{"compound": "Zr-doped rutile TiO2 (1 Zr replacing Ti in 8 formula units)", "system": "(001)-oriented film under +2% biaxial strain, space group C2, axes of the ideal rutile cell with a ≤ b", "method": "DFT (LDA)", "remark": "not checked against measurements; functionals disagree on how polar it is; undoped rutile TiO2 comes out much too soft; includes local shifts around the defects", "mean polar displacement Δ_Ti along a [Å]": 0.015, "average polar shift of Ti in the b direction [Å]": 0.015, "mean Ti polar displacement along the c axis [Å]": 0.000}
{"compound": "low-density amorphous structure of InGaZnO4 at 5.53 grams per cubic centimetre", "system": "O atom (bonded to 1 In, 1 Ga and 2 Zn; 3.38 Å from the defect) at interstitial H (charge -1; as H on metal; nearest metals Zn at 1.6 Å, In at 2.0 Å, Zn at 3.2 Å, Zn at 3.3 Å and In at 3.7 Å)", "method": "LAK on r²SCAN geometries", "remark": "such values missed their lab check; a learned potential made the glass; usually not the lowest form at this charge", "¹⁷O NMR quadrupolar coupling parameter C_Q [MHz]": -2.04}